DFT results

Formula	Space group	System	Functional	Result	lab value
C6H10N2O4	Ibam, #72	at 4.5 GPa	HSE06+D3(BJ)	computed E_g (direct) 2.381 eV	-
LaSc3As4Se4	Pm, #6	biaxial ε_∥ = +2.25%, (010) plane	evGW0@r2SCAN	computed E_g (direct) 1.080 eV	-
KMg4PAs2	P4/mmm	-	GW (G0W0@r2SCAN)	computed E_g (direct) 2.347 eV	-
CuAlTiSe4	I-4, #82	-	HSE06 hybrid DFT	computed E_g (direct) 2.373 eV; median optical transition energy 5.017 eV	-
C5H7N11O6	P-1, #2	at 2 GPa	DD-r2SCANH	computed E_g (direct) 4.258 eV	-
Tl2SnBr6	Fm-3m, #225	with the lattice vectors of Tl2SnCl6	WC	computed E_g (direct) 0.720 eV	-
K2CdSnI6	R3, #146	biaxial ε_∥ = -1%, (0001) plane	r2SCANh	computed E_g (direct) 2.453 eV	-
wurtzite ZnSe	P63mc, #186	-	r2SCANh	computed E_g (direct) 2.448 eV	band gap 2.79 eV (wurtzite, 300 K, direct)
Ca2SF2	P-3m1, #164	-	DSH	computed E_g (direct) 6.183 eV	-
HfSnO4	P-4m2, #115	at 6 GPa	r2SCAN meta-GGA	computed E_g (direct) 2.937 eV	-
NaAuCl4	C2/c, #15	-	DFT (PBEsol)	computed E_g (direct) 1.704 eV	-
Sr2UPbO6	Fm-3m	-	PBEsol0	computed E_g (direct) 3.043 eV	-
Al4SnSiTe2	I-4	-	DFT (PBEsol)	computed E_g (direct) 0.912 eV	-
C6F4I2	P21/c, #14	-	r2SCAN+rVV10+SOC	computed E_g (direct) 3.182 eV	-
Ca4Mg2As2BiSb	Cm	-	PBE0	computed E_g (direct) 2.302 eV	-
GeSi5C6	P-4m2	-	SCAN	computed E_g (direct) 1.713 eV	-